Calculated properties

HSE06@PBE gives BiAlO3 (P63/mmc) a calculated bandgap of 2.5 eV.
PBEsol+U predicts that RuFeTe4 (P2/m) has a calculated bandgap of 0.4 eV.